Q: What does rev-vdW-DF2 give for the H-transfer step from adsorbed CH3CH2CH2CH to the Ru(0001) surface, CH3CH2CH2CH* → CH3CH2CH2C* + H*?
A: The stretched C-H bond length in the TS geometry (bond breaking) is 1.44 angstrom, the transition-state imaginary-mode wavenumber with immobile slab atoms, sign dropped is 526 cm⁻¹, the q_ads(TS), net Bader charge is -0.41 e and the zero-point energy correction to the forward activation energy is -0.08 eV.

Q: What does rev-vdW-DF2 give for the dissociation of adsorbed CpH into adsorbed Cp and H on Mo(111)?
A: The stretched C-H bond length in the TS geometry (bond breaking) is 1.50 angstrom, the transition-state imaginary-mode wavenumber with immobile slab atoms, sign dropped is 988 cm⁻¹, the q_ads(TS), net Bader charge is -0.99 e and the zero-point energy correction to the forward activation energy is -0.16 eV.

Task: estimate the rev-vdW-DF2 result for the reaction (MeCp)* → cyclo[C(CH2)CHCHCHCH]* + H* on Ir(211).
Answer: stretched C-H bond length in the TS geometry (bond breaking) 2.47 angstrom, transition-state imaginary-mode wavenumber with immobile slab atoms, sign dropped 398 cm⁻¹, q_ads(TS), net Bader charge -0.13 e and zero-point energy correction to the forward activation energy -0.15 eV

Q: What does rev-vdW-DF2 give for the surface reaction CH2CH_ads → C2H2_ads + H_ads on IrAl(110), Al/Ir termination?
A: The stretched C-H bond length in the TS geometry (bond breaking) is 1.42 angstrom, the transition-state imaginary-mode wavenumber with immobile slab atoms, sign dropped is 677 cm⁻¹, the q_ads(TS), net Bader charge is -0.62 e and the zero-point energy correction to the forward activation energy is -0.13 eV.

Q: What does rev-vdW-DF2 give for the reaction cyclo[C(CH2CH3)CH2CH2CH2CH2]* → cyclo[C(CH2CH3)CH2CH2CH2CH]* + H* on Al-terminated RuAl(100)?
A: The stretched C-H bond length in the TS geometry (bond breaking) is 1.85 angstrom, the transition-state imaginary-mode wavenumber with immobile slab atoms, sign dropped is 439 cm⁻¹, the q_ads(TS), net Bader charge is -0.90 e and the zero-point energy correction to the forward activation energy is -0.13 eV.

Q: What does rev-vdW-DF2 give for the reaction CCHCHCHCHC* + O* → CCHCHCCHC* + OH* on Rh(111)?
A: The stretched C-H bond length in the TS geometry (bond breaking) is 1.39 angstrom, the H-O bond length in the transition state (forming bond) is 1.25 angstrom, the transition-state imaginary-mode wavenumber with immobile slab atoms, sign dropped is 1482 cm⁻¹, the q_ads(TS), net Bader charge is -1.22 e and the zero-point energy correction to the forward activation energy is -0.19 eV.

Q: What does rev-vdW-DF2 give for the reaction Ni(EtCp)2* → Ni(cyclo[C(CHCH3)CHCHCHCH])(EtCp)* + H* on Al/Ni-terminated NiAl(110)?
A: The stretched C-H bond length in the TS geometry (bond breaking) is 1.79 angstrom, the transition-state imaginary-mode wavenumber with immobile slab atoms, sign dropped is 169 cm⁻¹, the q_ads(TS), net Bader charge is -0.26 e and the zero-point energy correction to the forward activation energy is -0.18 eV.

Task: estimate the rev-vdW-DF2 result for the step in which adsorbed CH3CH and adsorbed O react to give adsorbed CH3C and adsorbed OH on Ni(111).
Answer: stretched C-H bond length in the TS geometry (bond breaking) 1.41 angstrom, H-O bond length in the transition state (forming bond) 1.38 angstrom, transition-state imaginary-mode wavenumber with immobile slab atoms, sign dropped 1453 cm⁻¹, q_ads(TS), net Bader charge -0.98 e and zero-point energy correction to the forward activation energy -0.13 eV